Calculated properties

rupture of the Si–N linkage upon HF$_2$⁻ attack on Si(NH$_2$)$_3$–NHSiH$_3$ (a molecular model of silicon nitride) in aqueous media, 3 added explicit waters, c(etchant) = 1 mol/L, along the associative path by r²SCAN-D4/SMD//B3LYP-D4 (remark: this method missed its lab check; the change with temperature is unreliable; probably overstates the barrier, as another protonated group would leave first; ωB97M-V's Si-N barriers are far below those from measured etch rates) -> log10 of the Eyring rate constant per bond (s⁻¹) at 80 °C and 1 M etchant 4.3
HfO$_2$(-111) (monoclinic, clean surface), surface Hf atom (bonded to 6 O, and to Cl of the adsorbate; 1.4 Å below the adsorbate-free surface's top heavy atom; one of 4 alike) beside intact adsorbed ZrCl4, at a coverage of 0.76/nm² by PBEsol ΔSCF on r²SCAN+rVV10 geometries (remark: its lab check passed, but had no case like this; partly dissociated, with a bond stretched by over 18%; less sure for a transition metal in a compound) -> Hf 4f7/2 relative binding energy (substrate line set to zero) 0.02 eV
H on the O sublattice at the 180° domain boundary on (010) in polar orthorhombic Hf$_{0.5}$Zr$_{0.5}$O$_2$ (Pca2_1, No. 29), X$_2$^- mode changes sign across the DW, polar layers unshifted (locally Pbca), [001] layered cation ordering, q = +1, O_3c site at (0.25, 0.75, 0.25) in the nonpolar reference cell, 1 defect/53 Å² of DW, DW motion by O shifts across the cation plane by r²SCAN+rVV10 (remark: not checked against measurements; uncorrected for its images' field, which can attract the wall) -> barrier to the wall stepping through the defect in the more favorable direction 0.710 eV, activation energy of the single wall step that crosses the defect, taken in the harder direction 0.803 eV, overall activation energy for the domain wall to cross the defect, easier direction 0.879 eV, overall migration barrier of the domain wall past the defect in the harder direction 0.882 eV
gas-phase reaction Al(N(CH3)2)3 → AlH(N(CH3)2)2 + CH3NCH2 by r²SCAN-D4//PBE0-D3(BJ) (remark: the same calculation in ωB97M-V missed its lab check on main-group barriers; the saddle lies below the separated products) -> ΔH‡ at 298 K for one step 165.6 kJ mol⁻¹
F interstitial in amorphous Ga$_2$O$_3$, fluoride site in the -1 state, F bound to 2 Ga (1.94, 2.13 Å), E$_F$ at the CB edge, ref. ½F$_2$ by HISS (remark: a learned potential made the glass; not checked against measurements; one site in one model) -> E$_f$ (q = -1) -4.21 eV
H interstitial in amorphous In-Ga-Zn-O (In:Ga:Zn = 1:3:6) by HSE06 (relaxed in HSE06) (remark: a learned potential made the glass; not checked against measurements; the RPA puts such levels lower in energy) -> standard deviation among samples of the +1/-1 charge-state transition level, taking the energetically most favourable site for each charge and only hydridic H at charge -1 0.18 eV
SiCl$_4$ adsorbed on Si(100)-(2×1) with one NH$_2$ and one H per dimer, all NH$_2$ on the same side of the row, 0.85 intact molecules per nm² by r²SCAN+rVV10 -> substrate deformation energy E$_{def}$,sub 0.41 eV, adsorbate deformation energy 1.36 eV, interaction term of the adsorption energy, with adsorbate and surface in their deformed geometries -2.18 eV, dispersion component of the adsorption energy from the nonlocal correlation functional -0.41 eV, change in zero-point vibrational energy on adsorption 0.02 eV, ω$_{max}$ of the adsorbate (harmonic) 549 1/cm
the gas-phase dissociation ZnHF⁻ → ZnF⁻ + H by ωB97M-V//ωB97X-D3(BJ) (remark: not checked against measurements) -> dissociation energy at 0 K 1.56 eV
bare Cu(111) surface relative to amorphous TiO$_2$ with 4.1 OH nm⁻², initial uptake of HfCl4 after the inhibitor (dimethylamino)trimethylsilane (100 Pa; a full layer wherever it stays), 10 Pa precursor partial pressure by transition-state theory on rev-vdW-DF2//r²SCAN+rVV10 (no better than guessing on published processes) (remark: this method missed its lab check on sticking probabilities; first steps on ideal surfaces, not a film's selectivity; one patch of a glass that a learned potential made; the limits are for a further step that takes 1 s or no time; this approach missed its lab check on selectivity; uptake on TiO2 is rough) -> lower bound on log10(r$_{uptake}$ on Cu(111) / r$_{uptake}$ on TiO$_2$) at 150 °C -0.4, lower bound on log10(r$_{uptake}$ on Cu(111) / r$_{uptake}$ on TiO$_2$) at 250 °C -2.5, lower bound on log10(r$_{uptake}$ on Cu(111) / r$_{uptake}$ on TiO$_2$) at 350 °C -4.0, upper limit of log10 of the uptake rate on Cu(111) over that on TiO$_2$ at 150 °C 8.4, upper limit of log10 of the uptake rate on Cu(111) over that on TiO$_2$ at 250 °C 7.7, upper limit of log10 of the uptake rate on Cu(111) over that on TiO$_2$ at 350 °C 7.0
the reaction CHNH2* → NH2* + CH* on Co/Si-terminated CoSi2(110) by harmonic transition-state theory on optB88-vdW//rev-vdW-DF2 (remark: the same calculation in rev-vdW-DF2 missed its lab check on barriers) -> log10 of the forward rate coefficient in s⁻¹ at 200 °C 2.2, log10 of the forward rate coefficient in s⁻¹ at 300 °C 4.2, log10 of the forward rate coefficient in s⁻¹ at 400 °C 5.5, log10(k$_{rev}$/s⁻¹) at 300 °C, per site at unit coverages -3.2
SiOCH model surface of methylated a-SiO$_2$ (2.8 Si-CH$_3$/nm², 1.4 OH/nm²), AlCl3 adsorbed, 1.45 nm² periodic slab model by transition-state theory on optB88-vdW//r²SCAN+rVV10 (remark: not checked against measurements; one patch of a glass that a learned potential made; the slab may have a lower form) -> k$_B$ T² d ln k$_{des}$/dT for molecular desorption at 250 °C 1.30 eV, log10 of the rate coefficient for molecular desorption in s⁻¹ at 150 °C 1.4, log10 of the rate coefficient for molecular desorption in s⁻¹ at 250 °C 4.4, log10 of the rate coefficient for molecular desorption in s⁻¹ at 350 °C 6.4, log10 of the rate coefficient for molecular desorption in s⁻¹ at 450 °C 7.8
non-crystalline InGaZnO$_4$, O atom (bonded to 3 Ga; 2.81 Å from the defect) at interstitial H (charge -1; as a hydroxyl; nearest metals Zn at 2.4 Å, Ga at 2.5 Å, Ga at 2.5 Å, In at 2.7 Å and Zn at 3.2 Å) by r2SCAN meta-GGA (remark: such values missed their lab check; a learned potential made the glass; metals trap two of the electrons, and in HSE06 such forms are almost never as stable as charge +1; includes a lasting rearrangement of the glass) -> nuclear quadrupole coupling constant C_Q of ¹⁷O 4.70 MHz, η (EFG) 0.41
amorphous 5:1:6 indium-gallium-zinc oxide, Zn atom (bonded to 4 O at 1.94 to 2.07 Å), no defects, quench #2 by r2SCAN meta-GGA (remark: such values missed their lab check; a learned potential made the glass) -> electric quadrupole interaction constant C_Q(⁶⁷Zn) 33.9 MHz, η (EFG) 0.35
H interstitial in amorphous In-Ga-Zn-O (In:Ga:Zn = 2:1:3), electron chemical potential at the CBM, ½H$_2$ as the reservoir by HSE06 (relaxed in HSE06) (remark: a learned potential made the glass; not checked against measurements) -> standard deviation of the formation energy over sites, charge state +1 0.22 eV, standard deviation of the formation energy over sites in charge state -1 (only hydride configurations counted for charge -1) 0.31 eV
gaseous AsHF2⁻, doublet, anion of: difluoroarsine by ωB97X-D3(BJ) -> Hirshfeld partial charge on arsenic -0.07 e, Hirshfeld partial charge on hydrogen -0.07 e, Hirshfeld charge q(F) per atom -0.43 e, Hirshfeld spin density on As 0.85, Hirshfeld spin density on H 0.03, Hirshfeld spin density on each fluorine atom 0.06
6-cation-layer rutile (P42/mnm) SnO$_2$(100) slab in vacuum, 2×1 cell, with 1 × (O replaced by 2 F) on each face per 30 Å² cell by one-shot HSE06 on r²SCAN+rVV10 orbitals and geometries (remark: this method missed its lab check; the k-mesh can miss a band edge) -> ionization energy from the bulk VBM averaged over both surfaces 9.97 eV